copper(I) tetrabromoaluminate (Pna2<sub>1</sub>) / r2SCAN+rVV10 / modulus of elasticity in shear: 9 GPa / Young's modulus: 23 GPa
Co<sub>2</sub>NbGe (Fm-3m) / r²SCAN / maximum magnetic moment on an individual atom: 1.42 μB / net magnetization: 0.66 T / modulus of the electron spin polarization P(E<sub>F</sub>): 85 % / energy of the lowest non-ferromagnetic order relative to the ferromagnetic state: 35 meV per magnetic atom
chalcostibite copper antimony disulfide, scheme: MBD-FI, parts: layers / HSE06+TS (on r2SCAN+D4's structures) / exfoliation energy from HSE06 with the Tkatchenko–Scheffler correction: 49.4 meV/Å²
Ba<sub>3</sub>MnO<sub>4</sub> (P-42<sub>1</sub>c) / r2SCAN+U / ΔH<sub>f</sub>: -2.54 eV/atom
LaPtP (P-6m2) / r²SCAN / cell volume per atom: 21.2 Å³ per atom
Ti<sub>6</sub>Al<sub>2</sub>O (Fm-3m) / HSE / calculated minimum direct band gap: 0.32 eV
Mn<sub>3</sub>Al<sub>2</sub>Bi (P4/nmm) / r²SCAN / calculated band gap: 0.00 eV
delafossite copper aluminum oxide (R-3m), neutral Cu monovacancy (V<sub>Cu</sub>), Cu-rich conditions / r²SCAN / formation enthalpy: 1.14 eV
In<sub>6</sub>As<sub>2</sub>Se<sub>5</sub>S (Pmm2) / r2SCAN+rVV10 / magnetic moment per atom: 0.00 μ_B/atom
Bi<sub>3</sub>In<sub>3</sub>Se<sub>8</sub> (R-3m) / r2SCAN+rVV10 / ΔH<sub>f</sub>: -0.46 eV/atom
Ca3Ag3Mg4F17 (Pmc21) / r2SCAN+rVV10 / ΔH<sub>f</sub>: -3.38 eV/atom
tristrontium silicate (P4/ncc) / r2SCAN+U, at the ground state's structure / Ce(III) 5d level depth below E<sub>C</sub> (est.): 1.38 eV
HgBe2Se3 (C2221) / an optimally tuned hybrid with spin-orbit coupling / calculated band gap: 2.78 eV
Mg<sub>2</sub>Ni<sub>21</sub>B<sub>6</sub>(111) surface (Fm-3m) / r²SCAN / r²SCAN adsorption energy E<sub>ads</sub> of molecularly adsorbed H<sub>2</sub>O: -1.00 eV
TaW2Mo2 (R-3m), (11-20) surface / r²SCAN / work function φ: 4.65 eV
Y<sub>2</sub>WC<sub>2</sub>(131) surface (C2/c) / r²SCAN / γ<sub>surf</sub>: 1.33 J/m²